Relaxed structures from a DFT study of Ir(C2H4)Cp adsorbed on Ir(211) precovered with 4.4 CO per nm²

They can include metastable forms and reference structures, such as a clean host or a free molecule. Learned potentials proposed many of the starting structures, and made any amorphous part.

A slab (C15H9Ir121O8), relaxed in rev-vdW-DF2 with the first 60 atoms held:
153
Lattice="13.643 0 0 -2.7286 13.3674 0 0 0 25" pbc="T T F"
Ir 6.822 0 6
Ir -0.273 1.337 6
Ir 6.276 2.674 6
Ir -0.819 4.01 6
Ir 5.73 5.347 6
Ir -1.364 6.684 6
Ir 5.184 8.02 6
Ir -1.91 9.357 6
Ir 4.639 10.694 6
Ir -2.456 12.031 6
Ir 2.183 0.446 6.788
Ir 8.732 1.782 6.788
Ir 1.637 3.119 6.788
Ir 8.186 4.456 6.788
Ir 1.091 5.792 6.788
Ir 7.64 7.129 6.788
Ir 0.546 8.466 6.788
Ir 7.094 9.803 6.788
Ir 0 11.139 6.788
Ir 6.549 12.476 6.788
Ir 11.187 0.891 7.575
Ir 4.093 2.228 7.575
Ir 10.642 3.565 7.575
Ir 3.547 4.901 7.575
Ir 10.096 6.238 7.575
Ir 3.002 7.575 7.575
Ir 9.55 8.912 7.575
Ir 2.456 10.248 7.575
Ir 9.004 11.585 7.575
Ir 1.91 12.922 7.575
Ir 0 0 8.363
Ir 6.549 1.337 8.363
Ir -0.546 2.674 8.363
Ir 6.003 4.01 8.363
Ir -1.091 5.347 8.363
Ir 5.457 6.684 8.363
Ir -1.637 8.02 8.363
Ir 4.912 9.357 8.363
Ir -2.183 10.694 8.363
Ir 4.366 12.031 8.363
Ir 9.004 0.446 9.151
Ir 1.91 1.782 9.151
Ir 8.459 3.119 9.151
Ir 1.364 4.456 9.151
Ir 7.913 5.792 9.151
Ir 0.819 7.129 9.151
Ir 7.367 8.466 9.151
Ir 0.273 9.803 9.151
Ir 6.822 11.139 9.151
Ir -0.273 12.476 9.151
Ir 4.366 0.891 9.938
Ir 10.914 2.228 9.938
Ir 3.82 3.565 9.938
Ir 10.369 4.901 9.938
Ir 3.274 6.238 9.938
Ir 9.823 7.575 9.938
Ir 2.729 8.912 9.938
Ir 9.277 10.248 9.938
Ir 2.183 11.585 9.938
Ir 8.732 12.922 9.938
Ir 13.36 1.337 10.709
Ir 6.265 2.671 10.704
Ir 12.809 4.007 10.719
Ir 5.706 5.357 10.691
Ir 12.255 6.675 10.724
Ir 5.164 8.02 10.709
Ir 11.706 9.349 10.721
Ir 4.609 10.691 10.724
Ir 11.166 12.03 10.713
Ir 4.07 13.351 10.697
Ir 2.156 0.459 11.482
Ir 8.694 1.773 11.492
Ir 1.616 3.109 11.488
Ir 8.158 4.446 11.476
Ir 1.07 5.792 11.496
Ir 7.625 7.123 11.465
Ir 0.527 8.443 11.482
Ir 7.068 9.798 11.457
Ir -0.024 11.126 11.466
Ir 6.498 12.476 11.483
Ir 11.167 0.892 12.266
Ir 4.08 2.231 12.261
Ir 10.643 3.552 12.312
Ir 3.545 4.909 12.271
Ir 10.097 6.231 12.309
Ir 2.996 7.56 12.298
Ir 9.555 8.915 12.307
Ir 2.471 10.211 12.285
Ir 9.01 11.59 12.267
Ir 1.927 12.926 12.271
Ir 6.531 1.349 13.111
Ir 13.088 2.674 13.085
Ir 5.999 4.061 13.092
Ir 12.531 5.331 13.081
Ir 5.459 6.695 13.104
Ir 11.988 8.024 13.084
Ir 4.921 9.356 13.114
Ir -2.175 10.692 13.103
Ir 10.902 13.36 13.09
Ir 4.36 12.018 13.296
Ir 8.414 3.13 13.83
Ir 1.357 4.434 13.785
Ir 7.88 5.815 13.782
Ir 7.328 8.462 13.78
Ir 0.227 9.807 13.781
Ir 6.837 11.112 13.769
Ir -0.308 12.454 13.775
Ir 8.95 0.449 13.874
Ir 1.857 1.755 14.006
Ir 0.723 7.094 13.996
Ir 3.81 3.539 14.514
Ir 2.023 11.564 14.507
Ir 8.652 12.902 14.498
Ir 4.366 0.83 14.599
Ir 10.873 2.195 14.606
Ir 10.304 4.891 14.599
Ir 3.248 6.197 14.6
Ir 9.754 7.572 14.602
Ir 2.694 8.902 14.588
Ir 9.242 10.264 14.593
Ir 6.214 2.766 15.338
C 4.583 12.139 15.514
C 0.11 6.991 15.736
C 7.974 0.1 15.751
C 1.279 1.642 15.758
H 5.166 11.248 15.79
C 3.2 12.183 16.091
C 5.608 0.251 16.319
C 6.898 1.024 16.31
H 8.838 0.035 16.432
C 11.139 1.76 16.394
C 10.475 4.764 16.446
C 3.357 6.045 16.443
C 2.903 9.036 16.422
C 9.397 10.814 16.367
C 9.822 7.731 16.455
H 6.917 5.084 16.623
O -0.255 6.927 16.83
O 0.924 1.564 16.855
C 6.896 4.036 16.941
H 2.991 11.502 16.93
H 4.91 0.469 17.141
H 7.2 1.392 17.304
C 5.665 3.441 17.325
H 4.753 4.035 17.342
H 7.84 3.67 17.353
O 11.28 1.529 17.523
O 9.523 11.111 17.482
O 10.576 4.701 17.598
O 3.414 5.975 17.601
O 9.87 7.82 17.608
O 3.067 9.153 17.567
H 5.661 2.605 18.029

A slab (C15H9Ir121O8), relaxed in rev-vdW-DF2 with the first 60 atoms held:
153
Lattice="13.643 0 0 -2.7286 13.3674 0 0 0 25" pbc="T T F"
Ir 6.822 0 6
Ir -0.273 1.337 6
Ir 6.276 2.674 6
Ir -0.819 4.01 6
Ir 5.73 5.347 6
Ir -1.364 6.684 6
Ir 5.184 8.02 6
Ir -1.91 9.357 6
Ir 4.639 10.694 6
Ir -2.456 12.031 6
Ir 2.183 0.446 6.788
Ir 8.732 1.782 6.788
Ir 1.637 3.119 6.788
Ir 8.186 4.456 6.788
Ir 1.091 5.792 6.788
Ir 7.64 7.129 6.788
Ir 0.546 8.466 6.788
Ir 7.094 9.803 6.788
Ir 0 11.139 6.788
Ir 6.549 12.476 6.788
Ir 11.187 0.891 7.575
Ir 4.093 2.228 7.575
Ir 10.642 3.565 7.575
Ir 3.547 4.901 7.575
Ir 10.096 6.238 7.575
Ir 3.002 7.575 7.575
Ir 9.55 8.912 7.575
Ir 2.456 10.248 7.575
Ir 9.004 11.585 7.575
Ir 1.91 12.922 7.575
Ir 0 0 8.363
Ir 6.549 1.337 8.363
Ir -0.546 2.674 8.363
Ir 6.003 4.01 8.363
Ir -1.091 5.347 8.363
Ir 5.457 6.684 8.363
Ir -1.637 8.02 8.363
Ir 4.912 9.357 8.363
Ir -2.183 10.694 8.363
Ir 4.366 12.031 8.363
Ir 9.004 0.446 9.151
Ir 1.91 1.782 9.151
Ir 8.459 3.119 9.151
Ir 1.364 4.456 9.151
Ir 7.913 5.792 9.151
Ir 0.819 7.129 9.151
Ir 7.367 8.466 9.151
Ir 0.273 9.803 9.151
Ir 6.822 11.139 9.151
Ir -0.273 12.476 9.151
Ir 4.366 0.891 9.938
Ir 10.914 2.228 9.938
Ir 3.82 3.565 9.938
Ir 10.369 4.901 9.938
Ir 3.274 6.238 9.938
Ir 9.823 7.575 9.938
Ir 2.729 8.912 9.938
Ir 9.277 10.248 9.938
Ir 2.183 11.585 9.938
Ir 8.732 12.922 9.938
Ir 13.341 1.332 10.712
Ir 6.245 2.664 10.724
Ir 12.807 4.007 10.705
Ir 5.704 5.337 10.718
Ir 12.249 6.684 10.716
Ir 5.16 8.017 10.705
Ir 11.71 9.354 10.721
Ir 4.617 10.693 10.714
Ir 11.163 12.021 10.72
Ir 4.064 13.354 10.713
Ir 2.167 0.43 11.464
Ir 8.701 1.777 11.474
Ir 1.618 3.105 11.454
Ir 8.167 4.448 11.466
Ir 1.063 5.794 11.458
Ir 7.616 7.124 11.463
Ir 0.522 8.476 11.481
Ir 7.07 9.797 11.463
Ir -0.013 11.122 11.485
Ir 6.526 12.474 11.47
Ir 11.191 0.885 12.292
Ir 4.095 2.211 12.288
Ir 10.638 3.567 12.292
Ir 3.564 4.883 12.297
Ir 10.102 6.244 12.295
Ir 3.009 7.577 12.263
Ir 9.551 8.918 12.297
Ir 2.453 10.233 12.308
Ir 9.007 11.584 12.298
Ir 1.913 12.916 12.332
Ir 0.005 0.002 13.118
Ir -0.531 2.676 13.089
Ir 6.011 4.035 13.126
Ir -1.086 5.351 13.096
Ir 5.457 6.681 13.113
Ir 12.002 8.001 13.091
Ir 4.919 9.358 13.113
Ir 11.443 10.701 13.081
Ir 4.367 12.036 13.113
Ir 6.557 1.335 13.161
Ir 1.867 1.764 13.742
Ir 8.97 0.434 13.787
Ir 8.42 3.101 13.806
Ir 1.328 4.468 13.752
Ir 7.889 5.807 13.77
Ir 0.797 7.099 13.773
Ir 7.318 8.465 13.777
Ir 6.774 11.12 13.778
Ir -0.307 12.472 13.771
Ir 0.189 9.781 13.987
Ir 3.172 6.191 14.505
Ir 4.291 0.886 14.637
Ir 10.939 2.236 14.578
Ir 10.342 4.893 14.577
Ir 9.71 7.562 14.615
Ir 2.73 8.861 14.587
Ir 9.248 10.246 14.586
Ir 2.164 11.577 14.602
Ir 8.603 12.894 14.622
Ir 3.674 3.572 14.655
Ir 6.252 2.703 15.41
C -0.343 9.626 15.751
H 7.369 5.213 15.999
C 11.829 2.269 16.206
C 3.213 8.351 16.314
C 10.711 4.987 16.397
C 9.388 7.555 16.444
C 9.732 10.442 16.373
C 2.518 11.415 16.412
C 8.182 12.889 16.432
C 3.116 1.228 16.463
C 2.709 2.661 16.452
H 2.396 0.426 16.632
H 1.669 2.97 16.566
H 8.723 3.2 16.569
C 6.928 4.418 16.618
C 3.836 3.449 16.847
C 4.489 1.172 16.88
C 7.702 3.281 16.939
O -0.646 9.527 16.861
C 4.979 2.538 17.124
O 12.484 2.312 17.164
H 4.962 0.31 17.339
H 3.758 4.442 17.289
H 6.129 4.776 17.27
O 3.545 8.105 17.402
O 10.99 5.043 17.521
O 10.091 10.573 17.466
O 2.764 11.357 17.547
O 7.87 12.89 17.546
O 9.133 7.535 17.573
H 7.511 2.706 17.849
H 5.551 2.712 18.04

A slab (C15H9Ir121O8), relaxed in rev-vdW-DF2 with the first 60 atoms held:
153
Lattice="13.643 0 0 -2.7286 13.3674 0 0 0 25" pbc="T T F"
Ir 6.822 0 6
Ir -0.273 1.337 6
Ir 6.276 2.674 6
Ir -0.819 4.01 6
Ir 5.73 5.347 6
Ir -1.364 6.684 6
Ir 5.184 8.02 6
Ir -1.91 9.357 6
Ir 4.639 10.694 6
Ir -2.456 12.031 6
Ir 2.183 0.446 6.788
Ir 8.732 1.782 6.788
Ir 1.637 3.119 6.788
Ir 8.186 4.456 6.788
Ir 1.091 5.792 6.788
Ir 7.64 7.129 6.788
Ir 0.546 8.466 6.788
Ir 7.094 9.803 6.788
Ir 0 11.139 6.788
Ir 6.549 12.476 6.788
Ir 11.187 0.891 7.575
Ir 4.093 2.228 7.575
Ir 10.642 3.565 7.575
Ir 3.547 4.901 7.575
Ir 10.096 6.238 7.575
Ir 3.002 7.575 7.575
Ir 9.55 8.912 7.575
Ir 2.456 10.248 7.575
Ir 9.004 11.585 7.575
Ir 1.91 12.922 7.575
Ir 0 0 8.363
Ir 6.549 1.337 8.363
Ir -0.546 2.674 8.363
Ir 6.003 4.01 8.363
Ir -1.091 5.347 8.363
Ir 5.457 6.684 8.363
Ir -1.637 8.02 8.363
Ir 4.912 9.357 8.363
Ir -2.183 10.694 8.363
Ir 4.366 12.031 8.363
Ir 9.004 0.446 9.151
Ir 1.91 1.782 9.151
Ir 8.459 3.119 9.151
Ir 1.364 4.456 9.151
Ir 7.913 5.792 9.151
Ir 0.819 7.129 9.151
Ir 7.367 8.466 9.151
Ir 0.273 9.803 9.151
Ir 6.822 11.139 9.151
Ir -0.273 12.476 9.151
Ir 4.366 0.891 9.938
Ir 10.914 2.228 9.938
Ir 3.82 3.565 9.938
Ir 10.369 4.901 9.938
Ir 3.274 6.238 9.938
Ir 9.823 7.575 9.938
Ir 2.729 8.912 9.938
Ir 9.277 10.248 9.938
Ir 2.183 11.585 9.938
Ir 8.732 12.922 9.938
Ir 13.358 1.337 10.711
Ir 6.265 2.673 10.703
Ir 12.806 4.007 10.719
Ir 5.706 5.356 10.692
Ir 12.255 6.674 10.723
Ir 5.163 8.018 10.708
Ir 11.711 9.35 10.712
Ir 4.609 10.693 10.724
Ir 11.165 12.031 10.71
Ir 4.071 13.351 10.699
Ir 2.155 0.46 11.483
Ir 8.694 1.772 11.495
Ir 1.616 3.109 11.489
Ir 8.159 4.444 11.479
Ir 1.069 5.791 11.496
Ir 7.622 7.12 11.463
Ir 0.528 8.442 11.484
Ir 7.066 9.798 11.454
Ir -0.027 11.126 11.467
Ir 6.502 12.483 11.485
Ir 11.173 0.909 12.277
Ir 4.082 2.23 12.262
Ir 10.64 3.556 12.32
Ir 3.543 4.908 12.271
Ir 10.096 6.233 12.314
Ir 2.996 7.56 12.297
Ir 9.565 8.905 12.272
Ir 2.471 10.212 12.284
Ir 9.008 11.589 12.267
Ir 1.926 12.927 12.27
Ir 6.529 1.348 13.11
Ir 13.088 2.676 13.086
Ir 5.998 4.061 13.091
Ir 12.531 5.33 13.084
Ir 5.459 6.693 13.103
Ir 11.987 8.024 13.078
Ir 4.923 9.355 13.111
Ir -2.174 10.687 13.101
Ir 10.903 13.365 13.076
Ir 4.364 12.018 13.305
Ir 8.414 3.13 13.835
Ir 1.357 4.435 13.786
Ir 7.877 5.817 13.782
Ir 7.335 8.461 13.78
Ir 0.225 9.807 13.781
Ir 6.824 11.097 13.76
Ir -0.306 12.453 13.777
Ir 8.95 0.452 13.877
Ir 1.856 1.754 14.006
Ir 0.724 7.095 13.995
Ir 3.808 3.54 14.515
Ir 2.025 11.564 14.507
Ir 8.67 12.866 14.548
Ir 4.363 0.829 14.6
Ir 10.869 2.207 14.608
Ir 10.299 4.9 14.603
Ir 3.249 6.198 14.599
Ir 9.763 7.59 14.596
Ir 2.695 8.902 14.586
Ir 9.209 10.269 14.551
Ir 6.209 2.767 15.337
C 4.586 12.143 15.52
C 0.115 6.992 15.736
C 7.975 0.105 15.756
C 1.274 1.642 15.758
H 5.17 11.254 15.801
C 9.617 11.719 15.938
C 3.201 12.185 16.092
C 5.607 0.252 16.321
C 6.896 1.028 16.312
H 8.839 0.045 16.436
C 11.122 1.824 16.411
C 3.362 6.052 16.443
C 9.919 8.038 16.399
C 2.9 9.038 16.422
C 10.428 4.904 16.459
H 6.869 5.104 16.611
O -0.247 6.928 16.832
O 0.915 1.568 16.854
C 6.87 4.058 16.934
H 2.99 11.504 16.93
O 10.137 11.825 16.99
H 4.908 0.469 17.142
H 7.197 1.4 17.304
C 5.654 3.44 17.324
H 7.824 3.709 17.342
H 4.73 4.016 17.342
O 11.252 1.641 17.55
O 10.044 8.261 17.529
O 10.503 4.908 17.615
O 3.422 5.986 17.601
O 3.062 9.156 17.566
H 5.668 2.606 18.032

A slab (C15H9Ir121O8), relaxed in rev-vdW-DF2 with the first 60 atoms held:
153
Lattice="13.643 0 0 -2.7286 13.3674 0 0 0 25" pbc="T T F"
Ir 6.822 0 6
Ir -0.273 1.337 6
Ir 6.276 2.674 6
Ir -0.819 4.01 6
Ir 5.73 5.347 6
Ir -1.364 6.684 6
Ir 5.184 8.02 6
Ir -1.91 9.357 6
Ir 4.639 10.694 6
Ir -2.456 12.031 6
Ir 2.183 0.446 6.788
Ir 8.732 1.782 6.788
Ir 1.637 3.119 6.788
Ir 8.186 4.456 6.788
Ir 1.091 5.792 6.788
Ir 7.64 7.129 6.788
Ir 0.546 8.466 6.788
Ir 7.094 9.803 6.788
Ir 0 11.139 6.788
Ir 6.549 12.476 6.788
Ir 11.187 0.891 7.575
Ir 4.093 2.228 7.575
Ir 10.642 3.565 7.575
Ir 3.547 4.901 7.575
Ir 10.096 6.238 7.575
Ir 3.002 7.575 7.575
Ir 9.55 8.912 7.575
Ir 2.456 10.248 7.575
Ir 9.004 11.585 7.575
Ir 1.91 12.922 7.575
Ir 0 0 8.363
Ir 6.549 1.337 8.363
Ir -0.546 2.674 8.363
Ir 6.003 4.01 8.363
Ir -1.091 5.347 8.363
Ir 5.457 6.684 8.363
Ir -1.637 8.02 8.363
Ir 4.912 9.357 8.363
Ir -2.183 10.694 8.363
Ir 4.366 12.031 8.363
Ir 9.004 0.446 9.151
Ir 1.91 1.782 9.151
Ir 8.459 3.119 9.151
Ir 1.364 4.456 9.151
Ir 7.913 5.792 9.151
Ir 0.819 7.129 9.151
Ir 7.367 8.466 9.151
Ir 0.273 9.803 9.151
Ir 6.822 11.139 9.151
Ir -0.273 12.476 9.151
Ir 4.366 0.891 9.938
Ir 10.914 2.228 9.938
Ir 3.82 3.565 9.938
Ir 10.369 4.901 9.938
Ir 3.274 6.238 9.938
Ir 9.823 7.575 9.938
Ir 2.729 8.912 9.938
Ir 9.277 10.248 9.938
Ir 2.183 11.585 9.938
Ir 8.732 12.922 9.938
Ir 6.796 0 10.713
Ir 13.344 1.341 10.717
Ir 6.269 2.679 10.711
Ir 12.81 4.019 10.695
Ir 5.721 5.343 10.715
Ir 12.258 6.678 10.716
Ir 5.156 8.008 10.722
Ir 11.71 9.345 10.704
Ir 4.612 10.692 10.712
Ir 11.163 12.022 10.699
Ir 2.149 0.453 11.476
Ir 8.702 1.789 11.487
Ir 1.594 3.119 11.497
Ir 8.159 4.446 11.53
Ir 1.072 5.78 11.494
Ir 7.627 7.109 11.487
Ir 0.527 8.452 11.471
Ir 7.069 9.785 11.461
Ir -0.024 11.128 11.461
Ir 6.522 12.475 11.461
Ir 11.177 0.885 12.268
Ir 4.083 2.233 12.274
Ir 10.643 3.564 12.276
Ir 3.54 4.907 12.279
Ir 10.086 6.231 12.316
Ir 3.004 7.569 12.32
Ir 9.556 8.909 12.293
Ir 2.472 10.241 12.282
Ir 9.01 11.573 12.259
Ir 1.92 12.925 12.259
Ir 6.537 1.322 13.075
Ir 5.958 4.007 13.062
Ir 12.54 5.351 13.074
Ir 5.447 6.696 13.086
Ir -1.63 8.021 13.114
Ir 4.912 9.358 13.108
Ir -2.163 10.699 13.098
Ir 4.38 12.023 13.115
Ir -2.71 13.341 13.099
Ir 13.088 2.685 13.162
Ir 8.992 0.423 13.777
Ir 1.854 1.744 13.831
Ir 0.782 7.136 13.783
Ir 7.336 8.498 13.774
Ir 0.246 9.796 13.785
Ir 6.785 11.123 13.764
Ir -0.29 12.448 13.769
Ir 1.323 4.447 13.899
Ir 8.396 3.069 14.003
Ir 7.832 5.804 13.986
Ir 10.883 2.19 14.52
Ir 9.224 10.245 14.512
Ir 2.095 11.614 14.541
Ir 3.733 3.491 14.566
Ir 10.377 4.889 14.606
Ir 3.247 6.228 14.596
Ir 9.814 7.615 14.602
Ir 2.668 8.913 14.597
Ir 8.657 12.908 14.591
Ir 4.33 0.875 14.669
Ir 13.297 1.306 15.396
C 7.254 5.845 15.745
C 7.889 2.773 15.758
H -0.472 4.802 15.815
C 0.519 4.336 15.873
C 2.568 12.966 15.974
C 4.249 2.341 16.126
C 9.625 11.982 16.302
H -1.744 12.161 16.339
C 10.665 4.628 16.418
C 3.57 5.992 16.416
C 10.121 7.827 16.421
C 2.803 9.232 16.427
C 0.455 2.981 16.511
H 1.169 4.995 16.47
C 10.943 12.654 16.515
H 9.519 10.905 16.59
C 8.612 12.949 16.737
H 1.451 2.654 16.847
O 7.59 2.593 16.86
O 6.921 5.872 16.85
O 3.131 13.009 17.007
H 7.639 12.671 17.148
C 12.085 0.761 17.242
C 13.485 0.426 17.35
O 4.362 2.419 17.298
H -0.209 3.048 17.393
O 10.353 7.979 17.548
O 10.867 4.476 17.554
O 3.772 5.895 17.552
O 2.911 9.397 17.568
H 11.604 1.576 17.783
H 0.589 0.9 17.982
